Simulation summary

| compound | case | functional | remark | result |
|---|---|---|---|---|
| B and Y co-doped wurtzite AlN (4.17% and 4.17% of cation sites, respectively) | 0 GPa, Al44B2Y2N48 quasirandom supercell, single configuration, one polar domain | r2SCAN+rVV10 | this method missed its lab check | piezoelectric strain constant d33 5.7 pm/V; piezoelectric strain constant d31 -2.4 pm/V; piezoelectric strain constant d15 -2.8 pm/V; clamped-film piezoelectric coefficient d33,f along c 4.21 pm/V |
| gallium-doped wurtzite Al0.83Sc0.17N (33.3% of cation sites) | 0 GPa, Al24Ga16Sc8N48 quasirandom supercell, single configuration, one polar domain | r2SCAN+rVV10 | this method missed its lab check | piezoelectric strain constant d33 7.6 pm/V; piezoelectric strain constant d31 -3.2 pm/V; piezoelectric strain constant d15 -3.2 pm/V; clamped-film piezoelectric coefficient d33,f along c 5.14 pm/V |
| Zn and Hf co-doped wurtzite Al0.75Sc0.25N (8.33% and 8.33% of cation sites, respectively) | 0 GPa, Al28Sc12Hf4Zn4N48 quasirandom supercell, single configuration, one polar domain | DFT-HSE06 | the same calculation in r2SCAN+rVV10 missed its lab check | piezoelectric strain constant d33 24.0 pm/V; piezoelectric strain constant d31 -8.7 pm/V; piezoelectric strain constant d15 -2.7 pm/V; clamped-film piezoelectric coefficient d33,f along c 12.70 pm/V |
| Al–Sc co-doped polar o-phase ZrO2 (Pca2_1) with Al on 3.12% and Sc on 3.12% of cation sites, compensated by vacancies on 1.56% of O sites | zero external stress, one Zr30AlScO63 SQS supercell, one domain, index 1 for the long axis and 3 for the polar axis, pointing along P relative to fluorite | DFT-PBEsol | not checked against measurements | piezoelectric strain constant d33 -2.8 pm/V; piezoelectric strain constant d31 -3.5 pm/V; piezoelectric strain constant d32 -2.5 pm/V; piezoelectric strain constant d15 -6.3 pm/V; piezoelectric strain constant d24 13.0 pm/V; clamped-film piezoelectric coefficient d33,f along c -4.54 pm/V |
| cation-codoped polar orthorhombic HfO2 containing Lu (6.25% of cation sites) and Ta (6.25% of cation sites) | zero external stress, one Hf28Lu2Ta2O64 SQS supercell, one domain, index 1 for the long axis and 3 for the polar axis, pointing along P relative to fluorite | DFT-r2SCAN | not checked against measurements | piezoelectric strain constant d33 -1.5 pm/V; piezoelectric strain constant d31 -4.0 pm/V; piezoelectric strain constant d32 -1.7 pm/V; piezoelectric strain constant d15 -3.2 pm/V; piezoelectric strain constant d24 6.9 pm/V; clamped-film piezoelectric coefficient d33,f along c -3.17 pm/V |
| Ca and Si co-doped wurtzite GaN (16.7% and 16.7% of cation sites, respectively) | 0 GPa, Ga32Ca8Si8N48 quasirandom supercell, single configuration, one polar domain | DFT (LDA) | the same calculation in r2SCAN+rVV10 missed its lab check; functionals disagree widely | piezoelectric strain constant d33 4.8 pm/V; clamped-film piezoelectric coefficient d33,f along c 3.06 pm/V |
| Pca2₁ Hf0.5Zr0.5O2 with 18.8% La on cation sites, compensated by vacancies on 4.69% of O sites | zero external stress, one Hf13Zr13La6O61 SQS supercell, one domain, index 1 for the long axis and 3 for the polar axis, pointing along P relative to fluorite | DFT-PBEsol | not checked against measurements; functionals disagree widely | piezoelectric strain constant d33 -0.6 pm/V; clamped-film piezoelectric coefficient d33,f along c -1.21 pm/V |
| Pca2₁ Hf0.5Zr0.5O2 with 3.12% Pb on cation sites, compensated by vacancies on 1.56% of O sites | zero external stress, one Zr16Hf15PbO63 SQS supercell, one domain, index 1 for the long axis and 3 for the polar axis, pointing along P relative to fluorite | DFT (LDA) | not checked against measurements | piezoelectric strain constant d33 -2.9 pm/V; piezoelectric strain constant d31 -1.0 pm/V; piezoelectric strain constant d32 -3.0 pm/V; piezoelectric strain constant d15 -1.8 pm/V; piezoelectric strain constant d24 8.3 pm/V; clamped-film piezoelectric coefficient d33,f along c -4.31 pm/V |
| AlN (wurtzite), O content 12.5% of anion sites, compensating cation vacancies 4.17% of cation sites | no external stress, supercell composition Al46N42O6, one polar domain | DFT-HSE06 | the same calculation in r2SCAN+rVV10 missed its lab check | piezoelectric strain constant d33 5.9 pm/V; piezoelectric strain constant d31 -2.7 pm/V; piezoelectric strain constant d15 -2.8 pm/V; clamped-film piezoelectric coefficient d33,f along c 4.23 pm/V |
| polar orthorhombic (Pca21) ZrO2 with Ce on 12.5% of the cation sites, with the dopants filling adjacent cation planes in turn, normal to the polar phase's c axis | stress-free, Zr28Ce4O64 cell, single domain, axis 1 the long one and 3 along the polarization as counted from fluorite | DFT-r2SCAN | not checked against measurements | piezoelectric strain constant d33 -2.0 pm/V; piezoelectric strain constant d31 -3.2 pm/V; piezoelectric strain constant d32 -3.6 pm/V; piezoelectric strain constant d15 -2.8 pm/V; piezoelectric strain constant d24 8.9 pm/V; clamped-film piezoelectric coefficient d33,f along c -4.20 pm/V |
| yttrium-doped wurtzite Al0.83Sc0.17N (16.7% of cation sites) | 0 GPa, Al32Sc8Y8N48 quasirandom supercell, single configuration, one polar domain | DFT (LDA) | the same calculation in r2SCAN+rVV10 missed its lab check | piezoelectric strain constant d33 23.5 pm/V; piezoelectric strain constant d31 -9.1 pm/V; piezoelectric strain constant d15 -4.2 pm/V; clamped-film piezoelectric coefficient d33,f along c 11.94 pm/V |
| strontium-doped wurtzite ZnO (4.17% of cation sites) | 0 GPa, Zn46Sr2O48 quasirandom supercell, single configuration, one polar domain | DFT-r2SCAN | the same calculation in r2SCAN+rVV10 missed its lab check | piezoelectric strain constant d33 13.3 pm/V; piezoelectric strain constant d31 -6.4 pm/V; piezoelectric strain constant d15 -13.9 pm/V; clamped-film piezoelectric coefficient d33,f along c 6.33 pm/V |
| gallium-doped wurtzite AlN (8.33% of cation sites) | 0 GPa, Al44Ga4N48 quasirandom supercell, single configuration, one polar domain | DFT-HSE06 | the same calculation in r2SCAN+rVV10 missed its lab check | piezoelectric strain constant d33 4.9 pm/V; piezoelectric strain constant d31 -2.0 pm/V; piezoelectric strain constant d15 -2.7 pm/V; clamped-film piezoelectric coefficient d33,f along c 3.73 pm/V |
| wurtzite-type AlN with In substituting 25% of the cations in c-axis-oriented columns | no external stress, supercell composition Al36In12N48, one polar domain | DFT-PBEsol | the same calculation in r2SCAN+rVV10 missed its lab check | piezoelectric strain constant d33 6.0 pm/V; piezoelectric strain constant d31 -2.7 pm/V; piezoelectric strain constant d15 -4.3 pm/V; clamped-film piezoelectric coefficient d33,f along c 4.29 pm/V |
| Li and Nb co-doped wurtzite GaN (12.5% and 12.5% of cation sites, respectively) | 0 GPa, Ga36Li6Nb6N48 quasirandom supercell, single configuration, one polar domain | DFT-HSE06 | the same calculation in r2SCAN+rVV10 missed its lab check; functionals disagree widely | piezoelectric strain constant d33 -1.7 pm/V; clamped-film piezoelectric coefficient d33,f along c -2.48 pm/V |
| polar orthorhombic (Pca21) Hf0.5Zr0.5O2 with N on 3.12% of the anion sites and compensating vacancies on 1.56% of the O sites | stress-free, one quasi-random Hf16Zr16O61N2 cell, single domain, axis 1 the long one and 3 along the polarization as counted from fluorite | DFT-PBEsol | not checked against measurements | piezoelectric strain constant d33 -1.4 pm/V; piezoelectric strain constant d31 -1.9 pm/V; piezoelectric strain constant d32 -2.4 pm/V; piezoelectric strain constant d15 -2.1 pm/V; piezoelectric strain constant d24 8.6 pm/V; clamped-film piezoelectric coefficient d33,f along c -2.85 pm/V |
| Si,C-codoped wurtzite Al0.67Sc0.33N with 2.08% of the cation sites occupied by Si and 2.08% of the anion sites by C | 0 GPa, Al31Sc16SiCN47 quasirandom supercell, single configuration, one polar domain | r2SCAN+rVV10 | this method missed its lab check | piezoelectric strain constant d33 22.4 pm/V; piezoelectric strain constant d31 -8.1 pm/V; piezoelectric strain constant d15 -2.3 pm/V; clamped-film piezoelectric coefficient d33,f along c 12.14 pm/V |
| gadolinium-doped wurtzite Al0.83Sc0.17N (12.5% of cation sites) | 0 GPa, Al34Sc8Gd6N48 quasirandom supercell, single configuration, one polar domain | DFT-PBEsol | the same calculation in r2SCAN+rVV10 missed its lab check | piezoelectric strain constant d33 19.3 pm/V; piezoelectric strain constant d31 -7.6 pm/V; piezoelectric strain constant d15 -3.8 pm/V; clamped-film piezoelectric coefficient d33,f along c 10.68 pm/V |
| hexagonal wurtzite Zn0.67Mg0.33O with 6.25% oxygen deficiency in the form of uncompensated vacancies | 0 GPa, Zn32Mg16O45 quasirandom supercell, single configuration, one polar domain | DFT-HSE06 | the same calculation in r2SCAN+rVV10 missed its lab check | piezoelectric strain constant d33 11.4 pm/V; piezoelectric strain constant d31 -5.0 pm/V; piezoelectric strain constant d15 -6.6 pm/V; clamped-film piezoelectric coefficient d33,f along c 6.65 pm/V |
| Pca2₁ ZrO2 with 6.25% Mn on cation sites, compensated by vacancies on 3.12% of O sites | zero external stress, one Zr30Mn2O62 SQS supercell, one domain, index 1 for the long axis and 3 for the polar axis, pointing along P relative to fluorite | DFT (LDA) | not checked against measurements | piezoelectric strain constant d33 -2.8 pm/V; piezoelectric strain constant d31 -0.2 pm/V; piezoelectric strain constant d32 -3.5 pm/V; piezoelectric strain constant d15 -1.5 pm/V; piezoelectric strain constant d24 9.6 pm/V; clamped-film piezoelectric coefficient d33,f along c -4.13 pm/V |
| wurtzite AlN with Li on 12.5% of the cation sites and P on 12.5% of the cation sites | stress-free, one quasi-random Al36Li6P6N48 cell, single domain | DFT-PBEsol | the same calculation in r2SCAN+rVV10 missed its lab check | piezoelectric strain constant d33 10.6 pm/V; piezoelectric strain constant d31 -4.2 pm/V; piezoelectric strain constant d15 -4.3 pm/V; clamped-film piezoelectric coefficient d33,f along c 7.12 pm/V |
| wurtzite Al0.67Sc0.33N with Lu on 4.17% of the cation sites | stress-free, one quasi-random Al30Sc16Lu2N48 cell, single domain | DFT-HSE06 | the same calculation in r2SCAN+rVV10 missed its lab check | piezoelectric strain constant d33 26.9 pm/V; piezoelectric strain constant d31 -9.6 pm/V; piezoelectric strain constant d15 -2.1 pm/V; clamped-film piezoelectric coefficient d33,f along c 13.62 pm/V |
| wurtzite AlN with In on 8.33% of the cation sites and Y on 8.33% of the cation sites | stress-free, one quasi-random Al40In4Y4N48 cell, single domain | r2SCAN+rVV10 | this method missed its lab check | piezoelectric strain constant d33 6.8 pm/V; piezoelectric strain constant d31 -2.9 pm/V; piezoelectric strain constant d15 -3.9 pm/V; clamped-film piezoelectric coefficient d33,f along c 4.77 pm/V |
| Be and Ti co-doped wurtzite AlN (12.5% and 12.5% of cation sites, respectively) | 0 GPa, Al36Be6Ti6N48 quasirandom supercell, single configuration, one polar domain | DFT-PBEsol | the same calculation in r2SCAN+rVV10 missed its lab check | piezoelectric strain constant d33 13.5 pm/V; piezoelectric strain constant d31 -4.7 pm/V; piezoelectric strain constant d15 -2.1 pm/V; clamped-film piezoelectric coefficient d33,f along c 8.98 pm/V |
| Mg and Ti co-doped wurtzite AlN (12.5% and 12.5% of cation sites, respectively) | 0 GPa, Al36Mg6Ti6N48 quasirandom supercell, single configuration, one polar domain | DFT-PBEsol | the same calculation in r2SCAN+rVV10 missed its lab check | piezoelectric strain constant d33 12.5 pm/V; piezoelectric strain constant d31 -4.6 pm/V; piezoelectric strain constant d15 -2.7 pm/V; clamped-film piezoelectric coefficient d33,f along c 8.21 pm/V |
| erbium-doped wurtzite GaN (25% of cation sites) | 0 GPa, Ga36Er12N48 quasirandom supercell, single configuration, one polar domain | r2SCAN+rVV10 | this method missed its lab check | piezoelectric strain constant d33 10.5 pm/V; piezoelectric strain constant d31 -4.6 pm/V; piezoelectric strain constant d15 -4.5 pm/V; clamped-film piezoelectric coefficient d33,f along c 6.22 pm/V |
| Zn and Ti co-doped wurtzite GaN (4.17% and 4.17% of cation sites, respectively) | 0 GPa, Ga44Zn2Ti2N48 quasirandom supercell, single configuration, one polar domain | DFT (LDA) | the same calculation in r2SCAN+rVV10 missed its lab check | piezoelectric strain constant d33 3.0 pm/V; piezoelectric strain constant d31 -1.6 pm/V; piezoelectric strain constant d15 -3.2 pm/V; clamped-film piezoelectric coefficient d33,f along c 2.17 pm/V |
| polar orthorhombic (Pca21) Hf0.5Zr0.5O2 with Gd on 3.12% of the cation sites and F on 1.56% of the anion sites | zero external stress, one Zr16Hf15GdO63F SQS supercell, one domain, index 1 for the long axis and 3 for the polar axis, pointing along P relative to fluorite | DFT-HSE06 | not checked against measurements | piezoelectric strain constant d33 -1.7 pm/V; piezoelectric strain constant d31 -4.1 pm/V; piezoelectric strain constant d32 -1.9 pm/V; piezoelectric strain constant d15 -3.8 pm/V; piezoelectric strain constant d24 6.3 pm/V; clamped-film piezoelectric coefficient d33,f along c -3.38 pm/V |
| polar orthorhombic (Pca21) ZrO2 with Lu on 3.12% of the cation sites and Nb on 3.12% of the cation sites | stress-free, one quasi-random Zr30LuNbO64 cell, single domain, axis 1 the long one and 3 along the polarization as counted from fluorite | DFT (LDA) | not checked against measurements | piezoelectric strain constant d33 -3.4 pm/V; piezoelectric strain constant d31 -1.0 pm/V; piezoelectric strain constant d32 -2.8 pm/V; piezoelectric strain constant d15 -2.1 pm/V; piezoelectric strain constant d24 9.2 pm/V; clamped-film piezoelectric coefficient d33,f along c -4.77 pm/V |
| cation-codoped polar orthorhombic ZrO2 containing Zn (3.12% of cation sites) and Mo (3.12% of cation sites) | zero external stress, one Zr30ZnMoO64 SQS supercell, one domain, index 1 for the long axis and 3 for the polar axis, pointing along P relative to fluorite | DFT-r2SCAN | not checked against measurements | piezoelectric strain constant d33 -2.9 pm/V; piezoelectric strain constant d31 -12.1 pm/V; piezoelectric strain constant d32 -3.9 pm/V; piezoelectric strain constant d15 -6.7 pm/V; piezoelectric strain constant d24 8.3 pm/V; clamped-film piezoelectric coefficient d33,f along c -6.23 pm/V |
| Pca2₁ Hf0.5Zr0.5O2 with 12.5% Cr on cation sites, compensated by vacancies on 3.12% of O sites | zero external stress, one Hf14Zr14Cr4O62 SQS supercell, one domain, index 1 for the long axis and 3 for the polar axis, pointing along P relative to fluorite | DFT-r2SCAN | not checked against measurements | piezoelectric strain constant d33 -4.8 pm/V; piezoelectric strain constant d31 -4.2 pm/V; piezoelectric strain constant d32 -1.2 pm/V; piezoelectric strain constant d15 -4.2 pm/V; piezoelectric strain constant d24 5.1 pm/V; clamped-film piezoelectric coefficient d33,f along c -5.97 pm/V |
| Zn-substituted wurtzite GaN, 6.25% on cation sites, with 2.08% of N sites vacant to compensate | 0 GPa, Ga45Zn3N47 quasirandom supercell, single configuration, one polar domain | DFT (LDA) | the same calculation in r2SCAN+rVV10 missed its lab check | piezoelectric strain constant d33 3.0 pm/V; piezoelectric strain constant d31 -1.6 pm/V; piezoelectric strain constant d15 -3.7 pm/V; clamped-film piezoelectric coefficient d33,f along c 2.24 pm/V |